Computed values

compound, space group, case, functional, average distance between Rh and its 12 nearest neighbours [Å]
W2IrRh, Pmma, 1 + 1 superlattice, r²SCAN, 2.761